According to DFT-PBEsol, Bi2NiO6 in P4_2/mnm (spins ferromagnetic) has a density of states within about 0.4 eV of the Fermi level of 0.376 states/eV per atom, a spin polarisation near the Fermi level of 23.99 % and a largest spin moment on one atom of 0.650 μB.
According to MS0, YNi4Si6 in I-42m has a density of states within about 0.4 eV of the Fermi level of 0.367 states/eV per atom.
According to DFT-PBEsol, AlCoPtTi in P4_222 has a density of states within about 0.4 eV of the Fermi level of 0.891 states/eV per atom.
According to MVS, Al3BCo6Y2 in P-6m2 (-3% uniaxial strain along [0001]) has a density of states within about 0.4 eV of the Fermi level of 0.864 states/eV per atom and a largest spin moment on one atom of 0.773 μB.
At the DFT (r2SCAN) level, AgCo2S4 in Fd-3m (at 2.5 GPa) shows a density of states within about 0.4 eV of the Fermi level of 0.466 states/eV per atom.
According to DFT (LDA), Mo2PtReSe8 in P2/m has a density of states within about 0.4 eV of the Fermi level of 0.707 states/eV per atom.
According to DFT (LDA), NiTi in P-3 (+1% uniaxial strain along [0001]) has a density of states within about 0.4 eV of the Fermi level of 1.217 states/eV per atom.
At the HISS+SOC level, O2SSc6Zr3 in C2/m (+4.5% shear strain between [001] and [010]) shows a density of states within about 0.4 eV of the Fermi level of 0.556 states/eV per atom.
According to DFT-PBEsol, TiRu4Al3 in Cmmm (remark: doubtful: it relaxed to a cell whose proportions differ from the given one's by over 8%) has a density of states within about 0.4 eV of the Fermi level of 0.741 states/eV per atom and an energy relative to the I4/mmm order of 2.666 meV/atom.
At the r2SCAN+D3(BJ)-ATM level, C4N5S3 in P-1 (at 1 GPa) shows a density of states within about 0.4 eV of the Fermi level of 0.173 states/eV per atom.
According to DFT (r2SCAN), FePd2PtNi4 in Pm has a density of states within about 0.4 eV of the Fermi level of 0.875 states/eV per atom, a spin polarisation near the Fermi level of -64.45 %, a largest spin moment on one atom of 3.375 μB and an energy relative to the Pmmm order of 2.077 meV/atom.
According to DFT (LDA), C4Ge3Si5Sn2 in R3m has a density of states within about 0.4 eV of the Fermi level of 0.187 states/eV per atom.